Ag3BaSn2 [C2/m] by DFT (r2SCAN) -> permittivity at 633 nm (ε1) 0.41, permittivity at 633 nm (ε2) 16
SrMnIrSi2 [I-4m2] by DFT (r2SCAN) -> permittivity at 633 nm (ε1) 3.9, permittivity at 633 nm (ε2) 15
Ge3LaW [P63/mmc] by DFT (r2SCAN) -> permittivity at 633 nm (ε1) 13, permittivity at 633 nm (ε2) 18
Ir3MgSc4 [R-3m] by DFT (r2SCAN) -> permittivity at 633 nm (ε1) -7.0, permittivity at 633 nm (ε2) 19
AsCuHf2 [P21/m] by DFT (r2SCAN) -> permittivity at 633 nm (ε1) 5.1, permittivity at 633 nm (ε2) 14
CaAg2Sb2 [Cmcm] by DFT (r2SCAN) -> permittivity at 633 nm (ε1) -2.1, permittivity at 633 nm (ε2) 9.5
Pt2Ag8Au [C2/m] by DFT (r2SCAN) -> permittivity at 633 nm (ε1) -11, permittivity at 633 nm (ε2) 12
BiPd9Sb2 [P4/mmm] by DFT (r2SCAN) -> permittivity at 633 nm (ε1) -8.4, permittivity at 633 nm (ε2) 34
MoRhTa4 [P4/mmm] by DFT (r2SCAN) -> permittivity at 633 nm (ε1) -7.0, permittivity at 633 nm (ε2) 28
B16Ni5 [Pmma] by DFT (r2SCAN) -> permittivity at 633 nm (ε1) 1.6, permittivity at 633 nm (ε2) 15
AlGe4Ni2Y4 [C2/m] by DFT (r2SCAN) -> permittivity at 633 nm (ε1) 6.4, permittivity at 633 nm (ε2) 22
CuPt2Si4 [R-3m] by DFT (r2SCAN) -> permittivity at 633 nm (ε1) -3.4, permittivity at 633 nm (ε2) 18
FePd6Y [P4/mmm] by DFT (r2SCAN) -> permittivity at 633 nm (ε1) 2.9, permittivity at 633 nm (ε2) 18
Y8CP3Se3 [R-3m] by DFT (r2SCAN) -> permittivity at 633 nm (ε1) 3.4, permittivity at 633 nm (ε2) 3.7
BPt6Zn2 [Fm-3m] by DFT (r2SCAN) -> permittivity at 633 nm (ε1) -15, permittivity at 633 nm (ε2) 36
AlBiPd2 [P4/mmm] by DFT (r2SCAN) -> permittivity at 633 nm (ε1) -4.4, permittivity at 633 nm (ε2) 25